heavily P-doped Si3Ge (P-4m2, doping level 1.5×10²¹ cm⁻³, 4.17% of Si replaced), ordered alloy, periodic array of neutral dopants, site beside 4 Si, at the undoped r2SCAN lattice, site symmetry -42m, no spin-orbit coupling
functional: TASK on r2SCAN geometries
remark: not checked against measurements; another form is close in energy, and other methods may prefer it; the sampled k-points may miss some valleys
Fermi level above the conduction band edge (undoped host with as many electrons in jellium): 0.622 eV

a-InGaZnO4 at a low density of 4.75 g/cm³, O atom (bonded to 2 Ga and 1 Zn at 1.86 to 1.97 Å), quenched structure 1, no defects
functional: r²SCAN
remark: such values missed their lab check; a learned potential made the glass
quadrupole coupling C_Q of ¹⁷O: 5.03 MHz
field-gradient asymmetry η: 0.17

Ti at the coincidence boundary between Mo (110) and TiN (001), interfacial solute density of one atom per 0.84 nm², 12:10 surface cells in coincidence at 26.2°, TiN side strained by -1.9% and -4.1%
functional: RPBE
remark: the same calculation in r2SCAN missed its lab check; an idealized interface, with no sites tried inside the TiN; the fracture surfaces are metastable
Rice-Wang change in the work of separation per solute atom (negative if embrittling) (solute on the TiN fracture surface): 3.54 eV

Mo2N (space group I41/amd), randomly placed O atoms on N sites, 3.1 per 100 lattice sites, or 9% of the N sites, atoms at rest, averaged over directions
functional: LDA + Kubo-Greenwood on PBEsol geometries
remark: not checked against measurements; the extrapolation to zero broadening is over 20% unsure; may be somewhat high, as the method gives the perfect crystal a resistivity too; the perfect host distorts too; even the perfect host changes shape in PBEsol, so it may not keep this structure
residual resistivity: 21.6 μΩ cm
residual resistivity per defect concentration: 6.9 μΩ cm per % of sites

adsorbate-free W(110), O atom (in C5MoO5; bonded to C, and to 2 W of the surface) of the adsorbed product of the step Mo(CO)6 → Mo(CO)5* + CO*, at a coverage of 0.88/nm²
functional: PBEsol ΔSCF on r2SCAN+rVV10 geometries
remark: not checked against measurements; the product may have lower forms
core-level O 1s binding-energy shift (relative to O bonded to C in gaseous hexacarbonylmolybdenum, after adding the adsorbate-free surface's work function): -3.24 eV

amorphous SiO2 surface bearing 4.1 OH groups per nm², reaction Mo(CO)6 → Mo(CO)5* + CO at a full inhibitor layer of HCOOH (bound by HCOOH + OH* → CHO2* + H2O; 4.1 per nm²), 1.45 nm² of surface per supercell
functional: optB88-vdW//r2SCAN+rVV10
remark: not checked against measurements; one patch of a glass that a learned potential made; the slab has a lower form
reaction energy (from the separated reactants to the adsorbed products): 0.38 eV

the gas-phase dissociative electron attachment e⁻ + Ti(C5Me5)(OMe) → Ti(C5Me5)⁻ + OCH3
functional: B2GP-PLYP-D3(BJ)//ωB97X-D3(BJ)
remark: not checked against measurements; a ground state's spin is unsure
thermochemical threshold energy at 0 K: 4.65 eV

tetragonal rutile tin(IV) oxide, C at the O position (CO), q = +4, C displaced from the lattice site on relaxation, similar to a vacancy–interstitial complex
functional: HSE06
remark: rough, as a distortion around the defect is nearly unstable
stretching force constant between C and O (the 3 nearest O among the neighbors of C and of its starting site): 32.9 eV/Å²
stretching force constant between C and O (the 4th nearest O among the neighbors of C and of its starting site): -1.0 eV/Å²
stretching force constant between C and Sn (the nearest Sn among the neighbors of C and of its starting site): 3.5 eV/Å²
stretching force constant between C and Sn (the 2nd nearest Sn among the neighbors of C and of its starting site): 2.8 eV/Å²
stretching force constant between C and Sn (the 3rd nearest Sn among the neighbors of C and of its starting site): 0.1 eV/Å²

gallium monophosphide (space group No. 216), As on P's site at the coherent twin boundary on (111), rotational twin, charge state 0
functional: HSE06 on r2SCAN geometries (VASP)
remark: not checked against measurements
segregation energy (on the site nearest the fault plane, negative if bound): -0.008 eV

undoped tetragonal Hf0.25Zr0.75O2 (P42/nmc) with charge-uncompensated vacancies on 4.69% of O sites, fully relaxed, single Zr24Hf8O61 SQS
functional: HSE06 on r2SCAN+rVV10 geometries
remark: not checked against measurements
highest filled level relative to the polar Pca21 phase's (aligned at the anions): 0.60 eV
lowest empty level relative to the polar Pca21 phase's (aligned at the anions): -0.05 eV

gaseous RhH(SiH3)Cl3
functional: PBE0-D3(BJ)//ωB97X-D3(BJ)
remark: a ground state's spin is unsure; a species has a lower, rearranged form
energy of the triplet relative to the singlet: 9.7 kJ/mol

amorphous HfO2 surface bearing 6.7 OH groups per nm², reaction O-H* + HfCp(NMe2)3 → O-Hf(C5H5)(NMe2)2* + HNMe2 (HfCp(NMe2)3 = (cyclopentadienyl)tris(dimethylamido)hafnium) at a full inhibitor layer of iodoethane (bound by EtI → C2H5* + I*; 1.7 per nm²), less one molecule per cell,, 1.19 nm² of surface per supercell
functional: r2SCAN+rVV10
remark: one patch of a glass that a learned potential made
Bader charge of the reacting O atom at the transition state: -1.33 e
Bader charge of the reacting H atom at the transition state: 0.56 e
Bader charge of the reacting Hf atom at the transition state: 2.36 e
Bader charge of the reacting N atom at the transition state: -1.22 e

a 4-atom Ti cluster on bare TiN(100), lowest form found, unreacted with the surface
functional: PBEsol
remark: the same calculation in r2SCAN+rVV10 missed its lab check
binding energy per atom against isolated adatoms (positive if bound): 1.45 eV
energy to detach one atom as an isolated adatom: 2.70 eV
energy per atom relative to the bulk metal: 0.93 eV
binding energy per atom against free atoms (positive if bound): 4.90 eV
energy to split into adsorbed clusters of 2 and 2 atoms: 2.60 eV

gaseous BF2I, name: difluoroiodoborane
functional: r2SCAN-D4//ωB97X-D3(BJ)
remark: not checked against measurements
adiabatic electron affinity: 0.51 eV
anion vertical detachment energy: 2.06 eV

unsupported 8-cation-layer (101) slab cleaved from ferroelectric o-ZrO2 (Pca21), P ∥ c, 1 H2O(ads) per face and 1 H⁺ transferred (+ face → − face) per 37 Å² cell
functional: r2SCAN+rVV10
remark: not checked against measurements
change from the bulk in the spacing between cation layers 1 and 2 (counted from the polarization's positive face): -9.2 %
change from the bulk in the spacing between cation layers 2 and 3 (counted from the polarization's positive face): 0.9 %
change from the bulk in the spacing between cation layers 3 and 4 (counted from the polarization's positive face): 0.4 %
change from the bulk in the spacing between cation layers 4 and 5 (counted from the polarization's positive face): -0.3 %
change from the bulk in the spacing between cation layers 5 and 6 (counted from the polarization's positive face): -1.0 %
change from the bulk in the spacing between cation layers 6 and 7 (counted from the polarization's positive face): 2.1 %

amorphous Ga-Zn mixed oxide with a molar Ga-to-Zn ratio of 1:5, O atom (bonded to 1 Ga and 3 Zn; 2.67 Å from the defect) at an O vacancy holding two H (charge +2; as one H on metal and a hydroxyl; the missing O was bonded to 4 Zn; nearest metals Zn at 2.1 Å, Zn at 2.2 Å, Zn at 2.3 Å, Zn at 2.8 Å and Zn at 3.7 Å)
functional: r²SCAN
remark: such values missed their lab check; a learned potential made the glass
quadrupole coupling C_Q of ¹⁷O: 2.41 MHz
field-gradient asymmetry η: 0.46

a-InGaZnO (In:Ga:Zn = 2:1:2), Ga atom (neighbours O at 1.82, 1.86 and 1.89 Å; nearest metal Zn at 2.57 Å; 4.32 Å from the defect) with the most spin in its sphere at an O vacancy holding one H (charge 0; as H on metal; the missing O was bonded to 2 In and 2 Zn; nearest metals Zn at 1.9 Å, In at 2.1 Å, In at 2.3 Å, Zn at 2.4 Å and Ga at 2.7 Å)
functional: LAK on r2SCAN geometries
remark: not checked against measurements; a learned potential made the glass; it may ionize in a larger cell; the isotropic part lacks core polarization; this form is never the stable one in HSE06
isotropic ⁶⁹Ga hyperfine coupling: 2636 MHz
principal ⁶⁹Ga hyperfine value (smallest in size): 2556 MHz
principal ⁶⁹Ga hyperfine value (middle in size): 2558 MHz
principal ⁶⁹Ga hyperfine value (largest in size): 2795 MHz

Mo(110) at a terrace loading of 3.6 F/nm², etch step *MoOF2 + *F → MoOF3(g) (the Mo is an adatom, and takes F from the terrace), periodic surface cell, 1.12 nm² in area
functional: r2SCAN+rVV10
remark: not checked against measurements; a structure isn't fully relaxed
reaction energy (to the adsorbed products, before desorption): 0.36 eV

an isolated pair of neutral Mg and Lu atoms, lowest electronic state found, positive if the Lu end is positive
functional: scalar-relativistic r2SCAN
dipole moment (0.25 Å apart): -0.49 D
dipole moment (0.3 Å apart): -1.16 D
dipole moment (0.35 Å apart): -2.18 D
dipole moment (0.4 Å apart): -2.82 D
dipole moment (0.45 Å apart): -3.39 D
dipole moment (0.5 Å apart): -3.95 D

rock salt GaN with Mg on 4.17% of the cation sites and O on 4.17% of the anion sites, stress-free, one quasi-random Ga46Mg2N46O2 cell
functional: LDA
remark: not checked against measurements
lattice constant a: 4.186 Å

K2Ni12As7 (space group P-6), r2SCAN structure
functional: HSE06 + Boltzmann transport with a constant relaxation time
remark: the same calculation in r2SCAN missed its lab check on Hall coefficients for a constant mean free path; the mean Hall coefficient's sign depends on the scattering that is assumed; so anisotropic that a polycrystal's value can lie far from the mean
ordinary weak-field Hall coefficient at 295 K (negative if electron-like) (field along a): -2.68 ×10⁻¹⁰ m³/C
ordinary weak-field Hall coefficient at 295 K (negative if electron-like) (field along c): 7.98 ×10⁻¹⁰ m³/C
ordinary weak-field Hall coefficient at 295 K (negative if electron-like) (averaged over directions): 0.873 ×10⁻¹⁰ m³/C

Au on W's site in free-standing monolayer 2H-WS2
functional: r2SCAN+rVV10
remark: a lower bound, as the guest's own compounds aren't counted; not checked against measurements
formation energy when neutral (W-rich, with Au from fcc Au): 6.95 eV
formation energy when neutral (S-rich, with Au from fcc Au): 4.40 eV

gas-phase reaction Mo(CO)5(NCMe) → Mo(CO)5 + MeCN, NCMe: acetonitrile
functional: a collision-limit estimate on r2SCAN-D4//PBE0-D3(BJ)
remark: not checked against measurements
log10 of an upper bound on the high-pressure rate constant in s⁻¹ (200 °C): 3.9
log10 of an upper bound on the high-pressure rate constant in s⁻¹ (300 °C): 6.4
log10 of an upper bound on the high-pressure rate constant in s⁻¹ (400 °C): 8.2

4H-SiC (space group P63mc), Cl on C's site, on the hexagonal site of C, net spin 1 μB at charge 0 and 0 μB at charge -1
functional: HISS
remark: such values missed their lab check
vertical photoionization energy (electron release from charge -1): 1.11 eV
vertical emission energy if radiative (hole capture at charge -1): 2.57 eV

CH3C–MoSi2(110) adsorption system (tetragonal substrate, molybdenum/silicon surface termination)
functional: rev-vdW-DF2
remark: this method missed its lab check
formation energy (against CH4(g) and H2(g)): 0.94 eV

pair of neutral N and Mg atoms in vacuum, ΔE = E_pair − ΣE_atom, lowest electronic state identified
functional: scalar-relativistic ωB97M-V
remark: not checked against measurements
interaction energy (0.07 Å apart): 10908.8 eV
interaction energy (0.1 Å apart): 6480.9 eV
interaction energy (0.125 Å apart): 4549.0 eV
interaction energy (0.15 Å apart): 3354.9 eV
interaction energy (0.2 Å apart): 2034.2 eV
interaction energy (0.25 Å apart): 1340.9 eV

nitrogen-on-oxygen substitutional defect in amorphous indium-gallium-zinc oxide (In:Ga:Zn molar ratio of 1:1:4), n-type limit (EF at the CBM), references ½N2 and ½O2
functional: r²SCAN
remark: a learned potential made the glass; not checked against measurements, and a related check on crystals missed; a single hole may be bound too weakly
standard deviation over sites of the formation energy (charge 0): 0.18 eV

reaction of HBr with InCl2(H2O)–PH2 (model compound for InP) that cleaves the In–P linkage in aqueous solution, 3 additional explicit water molecules, 1 M preassociated etchant, incoming ligand binds to the metal first
functional: ωB97M-V/SMD//B3LYP-D4
remark: this method missed its lab check; the metal has fewer neighbors than in many solids, so may react far more easily than its film; the metal may hold too few waters; ωB97M-V's barriers on metals are below measured ones
Gibbs energy barrier at 25 °C (largest rise from the reactants or any minimum reached first): 46.7 kJ/mol
log10 of the Eyring rate per bond in s⁻¹ (25 °C, 1 mol/L of preassociated etchant): 4.6

a-Si3N4 with 4.3 NH2/nm² and 4.3 NH/nm², tetrakis(dimethylamido)hafnium adsorbed on a full inhibitor layer of benzotriazole (bound by benzotriazole + NH2* → C6H4N3* + NH3; 3.4 per nm²), 1.16 nm² of surface per supercell
functional: ωB97M-V//r2SCAN+rVV10
remark: not checked against measurements; one patch of a glass that a learned potential made; the slab has a lower form
molecular adsorption energy (negative if bound): -0.85 eV

Sn interstitial in a-Al2O3, charge state +2, averaged over cells
functional: r²SCAN
remark: not checked against measurements; a learned potential made the glass; a lower path may be missing
barrier to migrate 10 Å from its lowest site: 4.57 eV

monoclinic HfO2, space group P21/c, doped with yttrium (6.25% of cation sites) and containing 1.56% compensating oxygen vacancies, epitaxially strained to the (001) plane of the polar phase at -2% biaxial strain, in its own lowest-energy orientation, single Hf30Y2O63 SQS
functional: r²SCAN
remark: not checked against measurements
mean static permittivity (at fixed strain): 16.7
static permittivity normal to the film (at fixed strain, with its long axis along the film's normal and its twofold axis in the film's plane): 14.7
mean optical permittivity: 4.52
lowest principal static permittivity (at fixed strain): 14.2
middle principal static permittivity (at fixed strain): 17.6
highest principal static permittivity (at fixed strain): 18.3

substitutional N at the Ni site 0.2 Å below the Al/Ni-terminated NiAl(110) surface, N shifts off the site during geometry optimization
functional: BEEF-vdW on rescaled rev-vdW-DF2 geometries
remark: the same calculation in rev-vdW-DF2 missed its lab check on pure metals
substitution energy (N taken from gaseous NH3 minus 3/2 H2, Ni returned to ferromagnetic solid Ni): 1.57 eV
segregation energy (from the like site 4.2 Å deep, negative if this site is favored): -0.89 eV